Hf-Ga-Al compound Hf$_2$Ga$_2$Al (#43), neutral nitrogen interstitial, supercell size: 30 atoms, reference: pure elements | hybrid DFT (HSE06) (remark: doubtful: it includes the strain energy of another functional's geometry) | E$_{form}$ -0.36 eV
Sc8Ir4ZnIn (C2/m) | r²SCAN-L (remark: doubtful: it includes the strain energy of another functional's geometry) | mixing energy relative to Sc$_4$Ir$_2$In and Sc$_4$Ir$_2$Zn in the R-3m structure 6.316 meV atom⁻¹
Au-Al compound AuAl (#187), germanium dopant on an aluminum site, site fraction 1/12 | DFT (r2SCAN) | lattice parameter along the a axis 3.941 Å | c-axis length 2.782 Å | mean dopant-site bond length (CN = 8) 2.728 Å | per-atom volume change ΔV/V$_0$ 0.739 %
Ru-Cu-Al compound RuCu$_8$Al$_3$ (#156), neutral aluminum vacancy (next to 5 Cu and 3 Ru), supercell size: 48 atoms, reference: pure elements | DFT (PBEsol) | E$_{form}$ 2.07 eV
Rb$_3$CoH$_6$ (rubidium cobalt hydride) (#225), neutral rubidium self-interstitial, supercell size: 40 atoms, reference: pure elements | PET-OMat-S (machine-learned potential) | E$_{form}$ 3.67 eV
Hf-Cr-Rh compound Hf$_2$CrRh (#123), (110) face, film thickness 9.0 Å | HISS | DOS near E$_F$ (about ±0.2 eV) 0.368 states/eV per atom | spin polarization near the Fermi level -42.80 % | maximum atom-resolved spin moment 3.867 μB
GaAlS$_3$ (gallium aluminum sulfide) (#36) | rVV10 | bulk modulus B 45 GPa
Sc$_6$As$_2$PSb$_3$ (#12) | MACE-MPA-0 (machine-learned potential) | volume 22.6 A^3/atom
V6Mo, (100) film, about 9 Å thick ({332} on the underlying cubic axes), with Nb for the outermost V | DFT (PBEsol) | workfunction 3.71 eV
BaCa$_2$Br$_6$ (barium calcium bromide) (#162), (11-20) face, film thickness 14.7 Å | vdW-DF2 (remark: doubtful: it includes the strain energy of another functional's geometry) | surface formation energy 0.32 J/m²
Ta-Ni compound Ta$_5$Ni$_8$ (#166) | EAM (force field) | volume 13.5 A^3/atom
TaMoTe$_4$ (tantalum molybdenum telluride), bismuth dopant on a tellurium site (site 2 of 4) in a sheet, site fraction 1/24 | DFT-LDA (remark: doubtful: it includes the strain energy of another functional's geometry) | ΔE$_{sub}$ 1.05 eV
WUO$_4$F$_4$, sheet | hybrid DFT (HSE06) | valence band maximum below the vacuum level 9.18 eV
Zn$_6$S$_5$Te(100) surface (#5), film thickness 17.4 Å | hybrid DFT (HSE06) | valence band maximum below the vacuum level 6.25 eV
Zr-Pd-In compound ZrPdIn$_2$ (#63), (001) face, film thickness 6.9 Å | optB88-vdW | DOS near E$_F$ (about ±0.2 eV) 0.882 states/eV per atom
Ir-Rh-Zn compound IrRh$_2$Zn (#139) | DFT (PBEsol) | DOS near E$_F$ (about ±0.4 eV) 0.829 states/eV per atom